Computed values

ZrB2 (P6/mmm), Al migration by the interstitial mechanism; PBEsol on r²SCAN geometries (remark: not checked against measurements); ΔE (true interstitial − most stable form, on a host atom's site): 3.54 eV